First-principles data

When a surface N atom (bonded to 2 Si, and to Hf of the adsorbate; 1.4 Å below the adsorbate-free surface's top heavy atom) beside the adsorbed product of the step Hf-N-H* + SiH2I2 → Hf-N-SiH2I* + HI (earlier: HfCl4 binds at N-H and loses Cl as HCl, then NH3 replaces the grafted group's Cl with NH2, releasing HCl (three times)) on β-Si3N4(0001) (6.0 NH2/nm², 6.0 NH/nm²) (coverage 0.67 per nm²) is calculated with r²SCAN ΔSCF on r²SCAN+rVV10 geometries (remark: its lab check passed, but had no case like this; the product may have lower forms), the N 1s XPS peak position on a binding-energy scale zeroed at the adsorbate-free surface's vacuum level and calibrated with one measured line is 399.60 eV, the N 1s CLS relative to the substrate component is -0.82 eV, the initial-state component of the N 1s binding energy shift with respect to the substrate line is -0.69 eV and the N 1s final-state shift vs. the substrate line is -0.13 eV.

When an N atom (in Cl3H2MoN; bonded to 2 H and Mo) of the adsorbed product of the step O-MoCl4* + NH3 → O-MoCl3(NH2)* + HCl (earlier: MoCl5 binds at O-H and loses Cl as HCl) on α-cristobalite SiO2(101) with 4.9 single silanols per nm² (coverage 0.61 per nm²) is calculated with HSE06 ΔSCF on r²SCAN+rVV10 geometries (remark: its lab check passed, but had no case like this; the product may have lower forms), the N 1s XPS peak position on a binding-energy scale zeroed at the adsorbate-free surface's vacuum level and calibrated with one measured line is 404.52 eV.